Calculated properties

When the Σ43 (335)[1-10] symmetric tilt grain boundary in fcc Cu (loaded normal to the GB at 0 K, lateral dimensions fixed, 44-site bicrystal, minimum width 2.5 Å, GB spacing 12 Å, 450 eV cutoff, strain relative to the clean bicrystal length, tension positive) is calculated with DFT-r2SCAN (remark: the cell's two boundaries interact; not fully relaxed), the σnn(ε = 17.25%) is 12.2 GPa and the σnn(ε = 18%) is 10.6 GPa.